Computed values

compound  symmetry  case  functional  substitution energy [eV]
Ag2CdSnSe4  I-42m  P substituting for Se, 1 in 20  GGA-PBEsol  1.2